Computed values

[DFT (r2SCAN)] CoSi2 (Fm-3m), interstitial He, most stable site, He next to 8 Si and 6 Co: smallest ħω of the three localized He modes in a rigid host lattice = 87 meV, second-lowest of the three local vibrational mode energies of He (host atoms fixed) = 87 meV, ħω_max of the three He modes (fixed host) = 87 meV
[DFT (r2SCAN)] trigonal Ta2N (tantalum nitride) (P-31m, trigonal), interstitial He diffusion, at the highest saddle for diffusion within the (001) plane, He next to 3 Ta and 1 N: energy ħω of the lower of the two He modes transverse to the diffusion path (frozen lattice) = 44 meV, energy ħω of the higher of the two He modes transverse to the diffusion path (frozen lattice) = 87 meV
[DFT (r2SCAN)] hexagonal Ti2AlC (titanium aluminum carbide) (P6_3/mmc, hexagonal), interstitial He diffusion, at the highest saddle for diffusion in three dimensions, He next to 2 Ti and 2 C: energy ħω of the lower of the two He modes transverse to the diffusion path (frozen lattice) = 120 meV, energy ħω of the higher of the two He modes transverse to the diffusion path (frozen lattice) = 140 meV